DFT results

RhCl(CO) adsorbed on Si-terminated MnP-type RhSi(011) (axes b < a < c) precovered with 15.2 Si per nm², 1.58 nm² cell by optB88-vdW//rev-vdW-DF2 (remark: the same calculation in rev-vdW-DF2 missed its lab check on clean surfaces; an adsorbed state may be short-lived) => formation energy with Rh(s), CH4(g), H2O(g), HCl(g) and H2(g) as reference species -0.32 eV
Hf(CH3OH)(MeCp)2(NH) adsorbed on Hf/N-terminated HfN(100) by rev-vdW-DF2 (remark: this method missed its lab check; a pose with a barely broken bond is lower; some starts fell apart, so it may be short-lived) => formation energy with Hf(s), CH4(g), H2O(g), NH3(g) and H2(g) as reference species 9.31 eV
W on Hf's site near the interface of monoclinic HfO2(001) on amorphous SiO2, 1.1 Å into the monoclinic HfO2 from interface 2, at a site bonded to 7 O, Fermi level at the VBM of monoclinic HfO2, against bcc W and hcp Hf by DFT-HSE06 (remark: one site in one model; a hybrid's energy for a metal is a doubtful reference; not checked against measurements) => formation energy of the +2 charge state -0.52 eV, formation energy of the +1 charge state 2.58 eV, formation energy of the 0 charge state 6.33 eV, formation energy of the -1 charge state 11.46 eV
atomic O on Br-precovered Mo(321) (6.3 Br/nm²), supercell area of 1.11 nm² by optB88-vdW//rev-vdW-DF2 (remark: the same calculation in rev-vdW-DF2 missed its lab check on clean surfaces) => formation energy w.r.t. H2O(g) + H2(g) -1.48 eV, adsorption energy relative to that on the clean surface (positive = destabilized) 0.41 eV
CH adsorbate on Si-terminated NbSi2(10-12) bearing 2.0 N atoms nm⁻², supercell area of 1.53 nm² by RPBE//rev-vdW-DF2 (remark: the same calculation in rev-vdW-DF2 missed its lab check on clean surfaces; the surface itself rearranges; the search may have missed a lower arrangement of the layer) => formation energy w.r.t. CH4(g) + H2(g) 1.17 eV, adsorption energy relative to that on the clean surface (positive = destabilized) 0.05 eV
COOH adsorbed on Ru(10-15) precovered with 1.8 acac per nm², 1.69 nm² cell, acac: acetylacetonate by r2SCAN+rVV10//rev-vdW-DF2 (remark: the same calculation in rev-vdW-DF2 missed its lab check on clean surfaces) => formation energy taking H2O(g), CH4(g) and H2(g) as reference states 0.38 eV
Me-amd adsorbed on Al/Ru-terminated RuAl(110), Me-amd: N,N'-dimethylacetamidinate by rev-vdW-DF2 (remark: this method missed its lab check) => formation energy taking CH4(g), NH3(g) and H2(g) as reference states 2.80 eV
Ta(NH)I3/ε-TaN(10-11) (N-terminated surface) by r2SCAN+rVV10//rev-vdW-DF2 (remark: the same calculation in rev-vdW-DF2 missed its lab check; a pose with a barely broken bond is lower; some starts fell apart, so it may be short-lived) => formation energy (reference phases: Ta(s), HI(g), NH3(g), H2(g)) -7.09 eV
H interstitial near the interface between HfO2 and In-terminated InAs(001), 1.8 Å into the InAs from interface 1, the upper cation-terminated (001) face of InAs against HfO2, bonded to 1 O at charge +1, bonded to 1 In at charge -1, Fermi level at the VBM of InAs, against H2 molecules by DFT-r2SCAN (remark: one site in one model; its depth differs with its charge; not checked against measurements) => formation energy of the +1 charge state -0.50 eV
molecule of N2 occupying an interstice in an amorphous oxide of Ga and Zn in the atomic ratio 2:1, void-adjacent site average, E_F = E_CBM, vs. N2(g) by HSE06 (relaxed in HSE06) (remark: a learned potential made the glass; not checked against measurements; without dispersion) => energy required to form the defect in charge state 0 0.89 eV
EtCp adsorbed on Rh(100) by rev-vdW-DF2 (remark: this method missed its lab check) => formation energy w.r.t. CH4(g) + H2(g) 4.18 eV
N on O's site near the interface of SiO2 on the polar faces of Al0.25Ga0.75N, 2.5 Å into the amorphous SiO2 from interface 2, the N face, (000-1), of Al0.25Ga0.75N against SiO2, at a site bonded to 2 Si, Fermi level at the VBM of Al0.25Ga0.75N, against N2 molecules and O2 molecules by HISS (remark: one site in one model; not checked against measurements) => formation energy of the +1 charge state 3.45 eV, formation energy of the 0 charge state 5.13 eV, formation energy of the -1 charge state 7.98 eV